{"formula": "Sn center in Al₃₁Ga₁₆B₁N₄₈", "xc": "VASP (PBEsol, Makov-Payne)", "(+1/−1) charge transition level (CTL) depth [eV]": -0.206, "U parameter of the defect centre [eV]": 0.510, "defect photoionization energy [eV]": 0.768}
{"formula": "Se center in Al₂₈Ga₂₀N₄₈", "xc": "VASP (PBEsol, Makov-Payne)", "(+1/−1) charge transition level (CTL) depth [eV]": -0.553, "U parameter of the defect centre [eV]": 1.20, "defect photoionization energy [eV]": 0.0876}
{"formula": "Ge in Al15Ga33N48 at +1% strain", "xc": "VASP (PBEsol, Makov-Payne)", "(+1/−1) charge transition level (CTL) depth [eV]": -0.917, "defect photoionization energy [eV]": 0.531}
{"formula": "Ge center in Al₃₆Ga₁₀B₂N₄₈", "xc": "Our DFT code (r2SCAN, Freysoldt)", "(+1/−1) charge transition level (CTL) depth [eV]": -0.120, "U parameter of the defect centre [eV]": 0.350, "defect photoionization energy [eV]": 1.37}
{"formula": "Si in strained Al₄₆Ga₂N₄₈ (ε = +1.5%)", "xc": "Our DFT code (r2SCAN, Freysoldt)", "(+1/−1) charge transition level (CTL) depth [eV]": -0.168, "U parameter of the defect centre [eV]": 0.450, "defect photoionization energy [eV]": 1.27}
{"formula": "Se in strained Al₂₈Ga₁₆B₄N₄₈ (ε = −1%)", "xc": "VASP (PBEsol, Makov-Payne)", "(+1/−1) charge transition level (CTL) depth [eV]": 0.247, "defect photoionization energy [eV]": 1.37}
{"formula": "Se in strained Al₄₈N₄₈ (ε = +1.5%)", "xc": "VASP (PBEsol, Makov-Payne)", "(+1/−1) charge transition level (CTL) depth [eV]": -0.231, "U parameter of the defect centre [eV]": 0.578, "defect photoionization energy [eV]": 0.493}
{"formula": "Sn center in Al₄₄Ga₄N₄₈", "xc": "VASP (PBEsol, Makov-Payne)", "(+1/−1) charge transition level (CTL) depth [eV]": 0.533, "defect photoionization energy [eV]": 1.75}
{"formula": "C in Al16Ga32N48", "xc": "VASP (PBEsol, Makov-Payne)", "(+1/−1) charge transition level (CTL) depth [eV]": -0.457, "U parameter of the defect centre [eV]": 0.990, "defect photoionization energy [eV]": 0.569}
{"formula": "S in strained Al₄₀Ga₈N₄₈ (ε = −1%)", "xc": "VASP (PBEsol, Makov-Payne)", "(+1/−1) charge transition level (CTL) depth [eV]": -0.297, "defect photoionization energy [eV]": 0.651}
{"formula": "Sn center in Al₂₆Ga₁₉In₃N₄₈", "xc": "Our DFT code (r2SCAN, Freysoldt)", "(+1/−1) charge transition level (CTL) depth [eV]": -0.295, "U parameter of the defect centre [eV]": 0.669, "defect photoionization energy [eV]": 1.16}
{"formula": "C in strained Al₃₆Ga₁₂N₄₈ (ε = −2%)", "xc": "Our DFT code (r2SCAN, Freysoldt)", "(+1/−1) charge transition level (CTL) depth [eV]": 0.952, "U parameter of the defect centre [eV]": -0.298}
{"formula": "C in strained Al₁₄Ga₃₁In₃N₄₈ (ε = −0.95%)", "xc": "HSE (32% exact exchange) with Kumagai-Oba charge correction", "(+1/−1) charge transition level (CTL) depth [eV]": 0.340, "U parameter of the defect centre [eV]": 0.397, "defect photoionization energy [eV]": 1.20}
{"formula": "Si in strained Al₄₃Ga₅N₄₈ (ε = +1.5%)", "xc": "Our DFT code (r2SCAN, Freysoldt)", "(+1/−1) charge transition level (CTL) depth [eV]": -0.340, "U parameter of the defect centre [eV]": 0.789, "defect photoionization energy [eV]": 1.05}
{"formula": "Sn in Al29Ga19N48", "xc": "HSE (32% exact exchange) with Kumagai-Oba charge correction", "(+1/−1) charge transition level (CTL) depth [eV]": 0.410, "U parameter of the defect centre [eV]": -0.278, "defect photoionization energy [eV]": 1.89}
{"formula": "Se in Al18Ga28B2N48 at −1% strain", "xc": "HSE (32% exact exchange) with Kumagai-Oba charge correction", "(+1/−1) charge transition level (CTL) depth [eV]": 0.176, "defect photoionization energy [eV]": 1.08}
{"formula": "Sn in Al38Ga8B2N48 at −1.5% strain", "xc": "VASP (PBEsol, Makov-Payne)", "(+1/−1) charge transition level (CTL) depth [eV]": 0.211, "U parameter of the defect centre [eV]": -0.0227, "defect photoionization energy [eV]": 1.45}